Calculated properties

compound & case & theory & remark & result \\
\hline
H-capped (001) face of silicon with 2×1 periodicity & band of the rock of SiH2 bonded to two Si (mixed with the rock of GeH2 bonded to two Si; one mode per cell) at the reacting site before the step H* + H* → H2(g) (with both atoms from the first of two neighbouring top atoms that aren't dimerised (SiH-H and GeH-H); each site atom also has an outer H), supercell cross-section 2.4 nm² & DFT-PBEsol & not checked against measurements; less sure, as it couples to atoms that were held; rough, from few k-points & infrared intensity (per cell, summed over both in-plane directions) 3.7 km/mol \\
α-cristobalite SiO2(101) with 4.9 single silanols per nm² & band of the O-H stretch of OH bonded to Si (the lower in wavenumber of 2 such; one mode per cell) at the reacting site before the step O-SiH2I* + H2O → O-SiH2(OH)* + HI (earlier: SiH2I2 binds at O-H and loses I as HI), 1.6 nm² cell & rev-vdW-DF2 & not checked against measurements & infrared intensity (per cell, field normal to the surface) 150 km/mol \\